| compound | case | method | remark | result |
|---|---|---|---|---|
| indium gallium oxide (amorphous, 1 In per 1 Ga) | Ga atom (bonded to 4 O; 3.85 Å from the defect) at an O vacancy holding one H (charge +1; as H on metal; the missing O was bonded to 3 In and 1 Ga; nearest metals Ga at 1.9 Å, In at 2.3 Å, In at 2.6 Å, In at 2.7 Å and Ga at 3.6 Å) | LAK on r²SCAN geometries | such values missed their lab check; a learned potential made the glass | ⁷¹Ga quadrupolar coupling constant C_Q 11.5 MHz |
| amorphous 1:1:2 indium-gallium-zinc oxide | Ga atom (bonded to 4 O; 3.57 Å from the defect) at an O vacancy with one H 3.1 Å away (charge -1; as H on metal; the missing O was bonded to 2 Ga and 1 Zn; the metals nearest to the vacant site are In at 1.8 Å, Zn at 2.1 Å, Ga at 2.7 Å, In at 3.0 Å and Ga at 3.1 Å) | DFT-r2SCAN | such values missed their lab check; a learned potential made the glass; it may ionize in a larger cell; metals trap two of the electrons, and in HSE06 such forms are almost never as stable as charge +1 | ⁷¹Ga quadrupolar coupling constant C_Q 20.6 MHz; ηQ 0.34 |
| gallium zinc oxide (amorphous, 5 Ga per 1 Zn) | Ga atom (bonded to 4 O; 3.01 Å from the defect) at interstitial H (charge -1; as a hydroxyl; nearest metals Ga at 2.4 Å, Ga at 2.5 Å, Ga at 2.9 Å, Ga at 3.0 Å and Ga at 3.2 Å) | HSE06 on r²SCAN geometries | such values missed their lab check; a learned potential made the glass; metals trap two of the electrons; includes a lasting rearrangement of the glass; the sign means little, as η is near 1 | ⁷¹Ga quadrupolar coupling constant C_Q 3.6 MHz |
| amorphous 1:4:1 indium-gallium-zinc oxide | Ga atom (bonded to 4 O; to 5 O without the defect; 3.10 Å from the defect) at interstitial H (charge -1; as a hydroxyl; nearest metals Ga at 2.4 Å, Ga at 2.7 Å, In at 2.8 Å, In at 3.0 Å and Ga at 3.1 Å) | DFT-r2SCAN | such values missed their lab check; a learned potential made the glass; metals trap two of the electrons, and in HSE06 such forms are almost never as stable as charge +1 | ⁷¹Ga quadrupolar coupling constant C_Q 15.2 MHz; ηQ 0.66 |
| gallium zinc oxide (amorphous, 2 Ga per 1 Zn) | Ga atom (bonded to 4 O; 3.73 Å from the defect) at an O vacancy holding one H (charge -1; as H on metal; the missing O was bonded to 3 Ga; nearest metals Ga at 1.2 Å, Ga at 1.8 Å, Ga at 2.8 Å, Ga at 2.9 Å and Zn at 3.5 Å) | HSE06 on r²SCAN geometries | such values missed their lab check; a learned potential made the glass; metals trap two of the electrons; the sign means little, as η is near 1 | ⁷¹Ga quadrupolar coupling constant C_Q 11.8 MHz |
| indium gallium oxide (amorphous, 1 In per 5 Ga) | Ga atom (neighbours O at 1.89, 1.90 and 1.92 Å; H at 1.54 Å; nearest metal Ga at 3.10 Å; 1.54 Å from the defect) at interstitial H (charge -1; as H on metal; nearest metals Ga at 1.5 Å, In at 2.5 Å, Ga at 2.8 Å, Ga at 2.9 Å and Ga at 3.2 Å) | HSE06 on r²SCAN geometries | such values missed their lab check; a learned potential made the glass; usually not the lowest form at this charge; the sign means little, as η is near 1 | ⁷¹Ga quadrupolar coupling constant C_Q 35.7 MHz; ηQ 0.90 |
| indium gallium oxide (amorphous, 2 In per 1 Ga) | Ga atom (bonded to 4 O; 3.39 Å from the defect) at interstitial H (charge -1; as H on metal; nearest metals In at 1.7 Å, In at 2.7 Å, In at 2.9 Å, In at 3.3 Å and In at 3.4 Å) | DFT-r2SCAN | such values missed their lab check; a learned potential made the glass; usually not the lowest form at this charge; includes a lasting rearrangement of the glass | ⁷¹Ga quadrupolar coupling constant C_Q -16.1 MHz; ηQ 0.19 |
| amorphous InGaZnO4 quenched at 3 K/ps | Ga atom (bonded to 4 O; 3.11 Å from the defect) at interstitial H (charge -1; as H on metal; nearest metals In at 1.8 Å, Zn at 2.5 Å, Ga at 2.9 Å, In at 3.1 Å and Ga at 3.1 Å) | LAK on r²SCAN geometries | such values missed their lab check; a learned potential made the glass; usually not the lowest form at this charge; includes a lasting rearrangement of the glass; the sign means little, as η is near 1 | ⁷¹Ga quadrupolar coupling constant C_Q -13.2 MHz |
| indium gallium oxide (amorphous, 1 In per 2 Ga) | Ga atom (bonded to 5 O at 1.86 to 2.09 Å), defect-free quenched configuration #4 | DFT-r2SCAN | such values missed their lab check; a learned potential made the glass | ⁷¹Ga quadrupolar coupling constant C_Q 14.6 MHz; ηQ 0.74 |
| amorphous In-Ga-Zn oxide (In:Ga:Zn = 5:1:3) | Ga atom (bonded to 5 O at 1.82 to 2.19 Å), defect-free, quenched sample 6 | HSE06 on r²SCAN geometries | such values missed their lab check; a learned potential made the glass | ⁷¹Ga quadrupolar coupling constant C_Q 10.9 MHz |
| Ga2O3 in the amorphous phase | Ga atom (bonded to 5 O at 1.87 to 2.09 Å), defect-free quenched configuration #5 | HSE06 on r²SCAN geometries | such values missed their lab check; a learned potential made the glass | ⁷¹Ga quadrupolar coupling constant C_Q -14.4 MHz |
| gallium zinc oxide (amorphous, 1 Ga per 5 Zn) | Ga atom (bonded to 5 O at 1.87 to 2.30 Å), defect-free quenched configuration #7 | HSE06 on r²SCAN geometries | such values missed their lab check; a learned potential made the glass; the sign means little, as η is near 1 | ⁷¹Ga quadrupolar coupling constant C_Q -15.4 MHz |